When the (001) monoclinic ScNi$_8$P$_2$ surface (space group C2/m, No. 12) (d$_{slab}$ = 6.7 Å) is calculated with r2SCAN+rVV10, the specific surface energy is 2.37 J/m^2.
When tetragonal VPdAu (space group I4mm, No. 107) is calculated with r²SCAN, the N(E) within ~0.2 eV of E$_F$ is 0.988 states/eV per atom and the Fermi-surface average of v$_F$ is 3.329 10⁵ m/s.
When tetragonal LiCuAl$_2$Se$_4$ (space group I$\bar{4}$2m, No. 121) is calculated with PBEsol+D3, the compression modulus is 61 GPa.
We ran PBEsol on the (11$\bar{2}$0) rhombohedral YScO$_2$ surface (space group R$\bar{3}$m, No. 166) (d$_{slab}$ = 10.6 Å) and found that its work function Φ is 2.56 eV.
We ran HSE06 on a Sn substitutional on Ge (Sn$_\text{Ge}$) (site 3 of 3) in orthorhombic Sr$_2$Pt$_3$ZnGe$_4$ (space group C222, No. 21) (site fraction 1/12) (remark: doubtful: it includes the strain energy of another functional's geometry) and found that its ΔE$_{sub}$ is -0.17 eV.
When orthorhombic Si$_4$GeSn$_3$ (space group Cmm2, No. 35) is calculated with r²SCAN, the N(E) within ~0.4 eV of E$_F$ is 0.046 states/eV per atom.
We ran r²SCAN on orthorhombic BaHfS$_3$ (space group Cmcm, No. 63) and found that its calculated lowest direct band-gap energy E$_{dir}$ is 0.772 eV.
When the (11$\bar{2}$0) rhombohedral Hf$_2$GaN surface (space group R3m, No. 160) (d$_{slab}$ = 4.8 Å) is calculated with PBEsol, the specific surface energy is 2.09 J/m^2.
When a Bi substitutional on Zn (Bi$_\text{Zn}$) in tetragonal ZnGaAlS$_4$ (space group I$\bar{4}$, No. 82) (site fraction 1/5) is calculated with r²SCAN, the net spin magnetization integrated over the cell is 0.996 Bohr magnetons and the largest atomic spin magnetic moment is 0.317 Bohr magnetons.
We ran BEEF-vdW on monoclinic MnFe$_4$Pt$_3$Ni$_2$ (space group C2/m, No. 12) and found that its N(E) within ~0.4 eV of E$_F$ is 0.824 states/eV per atom, its DOS spin polarization near E$_F$ is -44.43 % and its largest atomic spin magnetic moment is 3.460 Bohr magnetons.
We ran r²SCAN on a neutral Sn vacancy defect (Vac$_\text{Sn}$) in monoclinic WTiSn$_2$S$_8$ (space group C2/m, No. 12) (24-atom host supercell) and found that its N(E) within ~0.4 eV of E$_F$ is 0.362 states/eV per atom.
We ran HSE06 on the (110) surface of SrMgLaIn (space group F-43m) (8.4 Å film) and found that its work function Φ is 3.31 eV.
When tetragonal BaNi$_2$SnSb (space group P4/nmm, No. 129) is calculated with BEEF-vdW (remark: doubtful: it includes the strain energy of another functional's geometry), the formation energy is -0.48 eV atom⁻¹.
When a Sb substitutional on Pd (Sb$_\text{Pd}$) in pyrite-type PdN$_2$ (site fraction 1/8) is calculated with HSE06, the calculated energy of the lowest unoccupied state relative to the highest occupied state is 0.000 eV.
We ran HSE12s on tetragonal Ta$_4$NbTe$_4$ (space group I4/m, No. 87) (remark: doubtful: the cell and its end members may not have kept one structure) and found that its formation energy referenced to the I4/m phases of Nb$_5$Te$_4$ and Ta$_5$Te$_4$ is 22.05 meV/atom.
We ran vdW-DF-cx on the (100) surface of KNa2VO4 (space group I-42m) (5.7 Å film) (remark: doubtful: it includes the strain energy of another functional's geometry) and found that its specific surface energy is 0.58 J/m^2.